DFT results

At the r²SCAN+rVV10 level, the reaction Si3H8(g) + H* → SiH3* + Si2H6(g) (exchange with a surface group; the molecule's Si atom gives one of its own H atoms to the leaving group, and takes the surface's) at a surface Si atom on Si(111) surface covered with adsorbed hydrogen (1.15 nm² cell) shows a length of the new Si-Si bond in the product of 2.34 Å and a length of the new Si-H bond in the product of 1.49 Å.
At the rev-vdW-DF2 level, the reaction H2* + Br* → HBr* + H* on Si-terminated C49-TiSi2(021) (axes a < c < b) (remark: this method missed its lab check) shows an activation barrier from the separately adsorbed reactants of 1.41 eV.
At the B2GP-PLYP-D3(BJ)//ωB97X-D3(BJ) level, gas-phase negative ion formation via e⁻ + HfCl2 → HfCl + Cl⁻ (remark: not checked against measurements; spin-contaminated) shows a thermochemical threshold energy at 0 K of 1.73 eV.
According to GGA-PBEsol, atomic site-swapping disorder in cubic rhodium silicide (P213) (long-range order parameter 0.75, where 1 is ordered and 0 random) (remark: the lattice partly rebuilt itself on relaxing; not fully relaxed) has a density of states at the Fermi level of 0.33 states/(eV atom) and an energy above the perfect crystal of 0.198 eV/atom.
According to GGA-PBEsol, vacancy-compensated Be-doped zinc-blende GaN (12.5% of cation sites substituted, 4.17% of N sites vacant) (stress-free, one quasi-random Ga42Be6N46 cell) (remark: the same calculation in HSE06 missed its lab check) has a theoretical band gap (counting any defect levels) of 1.16 eV.
According to B3LYP-D4/C-PCM, the second transition state in the aqueous cleavage of the Si-Si bond of Si(SiH3)3-SiH3 (a cluster model of silicon) by HF (3 further explicit waters, etchant at 1 mol/L, associative path; at this point: Si-Si breaks and 2 H transfers) has a Si-Si distance (bond to the leaving group) of 3.554 Å and a magnitude of the imaginary frequency of 88 cm-1.
According to r²SCAN ΔSCF on r²SCAN+rVV10 geometries, a Ti atom (bonded to 4 Br, and to O of the surface) of intact adsorbed TiBr4 on α-cristobalite SiO2(101) with 4.9 Q³ silanols/nm² (coverage 0.61 per nm²) (remark: its lab check passed, but had no case like this; its calibration, in a metal, may not carry over; less sure for a transition metal in a compound) has a core-level Ti 2p3/2 binding energy (from the vacuum level of the adsorbate-free surface, calibrated to one measured line) of 463.54 eV.
According to LC-ωPBE-D3(BJ)/SMD//B3LYP-D4, Si–Si scission by HF2⁻(aq) at SiF-Si in the Si(100) cluster model (dimer backbond, H-terminated Si9 cage) (3 further explicit waters, etchant at 1 mol/L, associative path) (remark: this method missed its lab check; no saddle was found, so a constrained structure stands in for it; in ωB97M-V/SMD it lies below a neighboring minimum, so is no barrier from that side) has a Gibbs energy of the second transition state relative to the separated reactants (Si-Si breaks, 25 °C) of 84.4 kJ/mol.
According to r2SCAN meta-GGA, Zr interstitial in a-Ta36Si14N50 (relaxed from the largest voids, mean over sites) (remark: a learned potential made the glass) has a Bader charge of Zr (at rest) of 2.02 e, a Bader volume of Zr (at rest) of 12.4 Å³, a magnetic moment of Zr (at rest) of 0.0 μB and a distance from Zr to its nearest atom (at rest) of 2.11 Å.
At the r2SCAN meta-GGA level, C on As's site in zinc-blende AlAs (F-43m) (charge -1) (remark: such values missed their lab check) shows an initial-state As 3d binding-energy shift from the perfect crystal (mean over 11 atoms 3.9 Å from the defect's centre) of -0.34 eV.
According to HSE06 hybrid DFT, a Mn_{Zn} center in zinc oxide (in its lowest form at each charge) (remark: not checked against measurements) has a lowest principal value of the elastic dipole (positive if it expands the crystal) (charge +2, Fermi level at the valence band top) of 2.3 eV, a middle principal value of the elastic dipole (positive if it expands the crystal) (charge +2, Fermi level at the valence band top) of 4.8 eV and a highest principal value of the elastic dipole (positive if it expands the crystal) (charge +2, Fermi level at the valence band top) of 8.6 eV.
At the PBE0-D3(BJ)//ωB97X-D3(BJ) level, the gas-phase dissociative ionization e⁻ + SiF(OMe) → SiF⁺ + OCH3 + 2 e⁻ (remark: not checked against measurements) shows a thermochemical threshold energy at 0 K of 12.25 eV.